* amorphous InGaZnO4 (cooled at 270 K/ps), O atom (bonded to 1 In, 2 Ga and 1 Zn; to 1 In, 1 Ga and 1 Zn without the defect; 3.07 Å from the defect) at an O vacancy (charge +2; the missing O was bonded to 1 In, 1 Ga and 2 Zn; nearest metals Zn at 1.6 Å, In at 2.3 Å, Zn at 2.3 Å, Ga at 2.7 Å and In at 3.4 Å): LAK on r²SCAN geometries (remark: such values missed their lab check; a learned potential made the glass) oxygen-17 quadrupolar coupling C_Q 3.18 MHz
* amorphous SiO2 with 4.1 Si-CH3 groups/nm², surface Si atom (bonded to 3 O, and to F of the adsorbate; 1.6 Å below the adsorbate-free surface's top heavy atom) beside reacted NF3 (split into CH3F2N (with CH3 from the slab, with no bond to the surface) and F (on Si)), coverage 0.69 per nm²: r²SCAN+rVV10 (remark: one small patch, and a learned potential made the glass; other products may be lower) d_min(Si–O) 1.60 Å, max. Si-O bond distance 1.64 Å, Si–F bond length to the adsorbate 1.59 Å